| Crystal | Case | Theory | Remark | Result |
|---|---|---|---|---|
| atomic Br adsorbed on Si-terminated C49-TiSi2(021) (axes a < c < b) | - | optB88-vdW//rev-vdW-DF2 | the same calculation in rev-vdW-DF2 missed its lab check | surface binding energy of the adsorbate, Eb (negative if bound) -3.25 eV; E_f (vs. HBr(g), H2(g)) -1.62 eV |
| GaMe3 adsorbed on Si(100)-(2×1), with one H on each dimer atom | molecularly adsorbed at 0.85 per nm² | CCSD(T)-corrected RPA+rSE//r2SCAN+rVV10 | not checked against measurements; at best metastable, as a reacted form is lower in r2SCAN+rVV10 | adsorption energy, negative when adsorption is favourable -0.45 eV |
| acetic acid adsorbed on α-cristobalite SiO2(101) with 2.4 OSiMe3 and 2.4 OH per nm² | molecularly adsorbed at 0.61 per nm² | RPBE-D3//r2SCAN+rVV10 | not checked against measurements; distant slab atoms move, so it may depend on the cell's size; one of several forms of this termination; at best metastable, as a reacted form is lower in r2SCAN+rVV10 | adsorption energy, negative when adsorption is favourable -0.65 eV |
| SiH3Cl adsorbed on fluorinated monoclinic HfO2(-111), with 18.3 F per nm² | coverage 0.76 per nm², intact | ωB97M-V//r2SCAN+rVV10 | not checked against measurements; the surface is metastable, as it has a lower form | adsorption energy, negative when adsorption is favourable -0.48 eV |
| C2H4/Ge(100)-p(2×2), clean surface with buckled dimers | molecularly adsorbed at 0.78 per nm² | HSE06-D3//r2SCAN+rVV10 | the same calculation in r2SCAN+rVV10 missed its lab check | adsorption energy, negative when adsorption is favourable -1.44 eV |
| Al(CH3)ClI adsorbed on the Al-terminated θ-CuAl2(001) surface | - | rev-vdW-DF2 | this method missed its lab check | surface binding energy of the adsorbate, Eb (negative if bound) -1.81 eV; formation energy relative to Al(s), CH4(g), HCl(g), HI(g) and H2(g) -3.22 eV |
| NH3 adsorbed on Ru(0001) precovered with 1.3 (Cp) per nm² | 1.59 nm² cell | rev-vdW-DF2 | this method missed its lab check on clean surfaces | surface binding energy of the adsorbate, Eb (negative if bound) -1.02 eV |
| atomic Cl adsorbed on Al/Ni-terminated NiAl(110) precovered with 8.5 O per nm² | 0.94 nm² cell | r2SCAN+rVV10//rev-vdW-DF2 | the same calculation in rev-vdW-DF2 missed its lab check on clean surfaces; the surface itself rearranges; the layer rearranges into a higher form than its reference, and a lower one may exist | surface binding energy of the adsorbate, Eb (negative if bound) -3.02 eV; adsorption energy relative to that on the clean surface (positive = destabilized) 0.44 eV |